{"formula": "Sc4Sb4SeS5Te6", "case": "2D sheet", "xc": "r2SCAN", "remark": "doubtful: it includes the strain energy of another functional's geometry", "mixing energy relative to isostructural Sc2Sb2Se3Te3 and Sc2Sb2S3Te3 sheets [meV atom⁻¹]": -4.270}
{"formula": "W5Mo2", "sg": "C2/m", "case": "(110) surface, 12.9 Å film", "xc": "MS2", "work function φ [eV]": 4.6}
{"formula": "TaGe2", "sg": "P6222, no. 180", "case": "(0001)-oriented surface, 6.7 Å film", "xc": "PET-OMat-S (machine-learned potential)", "surface formation energy [J m⁻²]": 1.5}
{"formula": "C54 TiGe2", "case": "(010)-oriented surface, 4.3 Å film", "xc": "PBEsol", "surface formation energy [J m⁻²]": 1.7}
{"formula": "Al2Ga3AsSb4", "sg": "Imm2, no. 44", "xc": "PBEsol", "B_0 [GPa]": 55}
{"formula": "YS", "case": "(001)-cut slab, about 11 Å thick, with Sc for the outermost Y", "xc": "PBEsol", "mean nearest-neighbor separation [Å]": 2.607, "thickness between the outermost atoms [Å]": 8.320, "separation between a replacement atom and the closest atom in the rest of the thin film [Å]": 2.477}
{"formula": "MgAg6Zn", "sg": "P4/mmm", "case": "neutral Mg interstitial, 32-atom cell, from the pure elements", "xc": "r2SCAN", "energy of formation [eV]": 1.3}
{"formula": "TiIrSi2", "sg": "Pmc21", "xc": "PBE", "volume per atom [Å³ per atom]": 14}
{"formula": "Co4SiGe3", "sg": "Cm", "case": "(010) surface, 5.5 Å film", "xc": "r2SCAN", "work function φ [eV]": 4.8}
{"formula": "wurtzite InAs", "case": "(10-10)-oriented surface, 11.2 Å film", "xc": "PET-OMAD-S (machine-learned potential)", "surface formation energy [J m⁻²]": 0.5, "expt.": "InAs (F-43m): surface energy 0.43 J/m² (single crystal, (110) face, indentation)"}
{"formula": "CrMoW2N4", "sg": "Cm, no. 8", "case": "neutral point defect V_W (site 2 of 2), 24-atom cell, from the pure elements", "xc": "RPBE", "remark": "doubtful: it includes the strain energy of another functional's geometry", "energy of formation [eV]": -1.5}
{"formula": "MoTiS4", "sg": "P-6m2, no. 187", "case": "point defect As_S (next to 3 Ti), 1 in 16", "xc": "GFN1-xTB (tight binding)", "remark": "doubtful: it relaxed to a cell whose proportions differ from the given one's by over 8%", "DOS near E_F (about ±0.4 eV) [states/eV per atom]": 0.338}